First-principles data

Q: What does DFT-PBEsol give for a (010)-oriented surface of Al2In3N3P2 (space group Cm) (film 7.2 angstroms in thickness)?
A: The theoretical direct band gap is 1.167 eV.

Q: What does PET-OMat-S (machine-learned potential) give for Mg3BN3 (space group P63/m)?
A: The formation energy per atom is -0.9 eV atom⁻¹.

Q: What does DFT-r2SCAN give for a (110)-oriented surface of PdSiTi (space group Pnma) (film 9.7 angstroms in thickness)?
A: The γ_surf is 2.2 J m⁻².

Q: What does DFT-PBEsol give for the (001) surface of Ba2GaSe (space group Cmcm) (4.5 Å film)?
A: The workfunction is 2.1 eV.

Q: What does r²SCAN+rVV10 give for AuIn2NiPd (space group P3m1)?
A: The V/N is 18 Å3/atom.

Q: What does SOGGA give for a neutral Ni antisite on the Rh site in In3Mg3NiRh2 (space group P-62m) (27-atom supercell)?
A: The electronic DOS in a window of about ±0.4 eV centered on the Fermi energy is 0.485 states/eV per atom.

Q: What does DFT-r2SCAN give for a (11-20)-oriented surface of CaGaPt (space group P-6m2) (film 8.6 angstroms in thickness)?
A: The electronic DOS in a window of about ±0.2 eV centered on the Fermi energy is 0.531 states/eV per atom.

Task: estimate the rev-vdW-DF2 result for a Hf substitutional on Zr (site 1 of 2) in C5TiZr4 (space group C2/m) (1 out of 12).
Answer: electronic DOS in a window of about ±0.4 eV centered on the Fermi energy 0.167 states/eV per atom